Computed values

| Crystal | System | Method | Remark | Result |
|---|---|---|---|---|
| otherwise H-covered Si(001)-(2×1) with SB steps (nonrebonded) | reaction CH3* + H* → CH4(g) (recombinative desorption) at two neighbouring atoms of a step's edge (Si-CH3 and Si-H), cell cross-section 4.73 nm² parallel to the surface | transition-state theory on r²SCAN+rVV10 | this method missed its lab check on barriers; a spin crossing wasn't calculated; a state with two lone dangling bonds may have a lower, spin-polarized form | log₁₀ of the first-order rate constant for barrier crossing at 400 °C, in s⁻¹ -8.8; log₁₀ of the first-order rate constant for barrier crossing at 600 °C, in s⁻¹ -3.8; log₁₀ of the first-order rate constant for barrier crossing at 800 °C, in s⁻¹ -0.6; log₁₀ of the first-order rate constant for barrier crossing at 1000 °C, in s⁻¹ 1.5 |
| α-cristobalite SiO2(101) with a surface F concentration of 4.9 × 10¹⁴ atoms/cm² | etch step (*O)2SiF2 + HF(g) + HF(g) → (*O)SiF3 + *OH + HF(g) (HF breaking the Si-O back bond, with a second HF as the proton's relay; once the site has reacted with 1 HF), computational cell spanning 1.63 nm² in the surface plane | transition-state theory on r²SCAN+rVV10 | this method missed its lab check on barriers | base-10 logarithm of the first-order rate constant in s⁻¹ for reaction of the adsorbed reactant at 25 °C -1.7; base-10 logarithm of the first-order rate constant in s⁻¹ for reaction of the adsorbed reactant at 250 °C 3.2; base-10 logarithm of the first-order rate constant in s⁻¹ for reaction of the adsorbed reactant at 600 °C 5.8 |
| otherwise clean Si0.5Ge0.5(001)-(2×1) coherently strained to Si (−2.0% strain) | reaction Cl* + H* → HCl(g) (recombinative desorption) at the two atoms of one dimer (Ge-Cl and Ge-H), cell cross-section 2.36 nm² parallel to the surface | transition-state theory on HSE06-D3(BJ)//r²SCAN+rVV10 | r2SCAN+rVV10 missed its lab check on barriers; one random arrangement of the alloy; the products lie above the transition state; the reference surface relaxed to a lower form | log₁₀ of the first-order rate constant for barrier crossing at 400 °C, in s⁻¹ 0.8; log₁₀ of the first-order rate constant for barrier crossing at 600 °C, in s⁻¹ 3.6; log₁₀ of the first-order rate constant for barrier crossing at 800 °C, in s⁻¹ 5.4; log₁₀ of the first-order rate constant for barrier crossing at 1000 °C, in s⁻¹ 6.7 |